DFT results

HgCd₂S₂Te (I4̄m2); HSE06 (remark: without LO-TO splitting); top optical phonon: 265 cm⁻¹
AlCoRuHf (F4̄3m); LDA (remark: without LO-TO splitting); top optical phonon: 311 cm⁻¹
AuAg₂Hf (I4/mmm); HSE06 (remark: without LO-TO splitting); top optical phonon: 162 cm⁻¹
CuBC4N4 (P-43m), -3% uniaxial strain along [001]; r²SCAN+D4 (remark: without LO-TO splitting); top optical phonon: 2330 cm⁻¹
L12 Pt₃Ti (Pm3̄m), constrained to the HfPt₃ lattice; HSE06 (remark: without LO-TO splitting); top optical phonon: 146 cm⁻¹
In₂Al₂PAsSb₂ (Fmm2), [100] axis strained uniaxially by -1%; PET-OMat-S (machine-learned potential) (remark: without LO-TO splitting); top optical phonon: 356 cm⁻¹
Hf₂CuAs₃ (P4̄m2), constrained to the CuHf₂Sb₃ lattice; PET-OMat-S (machine-learned potential) (remark: without LO-TO splitting); top optical phonon: 136 cm⁻¹
AuCaO₂ (C2/m); MACE-MPA-0 (machine-learned potential) (remark: without LO-TO splitting); top optical phonon: 528 cm⁻¹